Calculated properties

Q: What does DFT-r2SCAN give for trigonal Ag1 Co1 Ni1 (P3m1) (-2.25% uniaxial strain along [0001], other dimensions held) (remark: doubtful)?
A: The calculated Eg is 0.00 eV.

Q: What does DFT-PBEsol give for InPbSi (P63/mmc) (on the lattice of LiPbSi)?
A: The calculated Eg is 0.00 eV.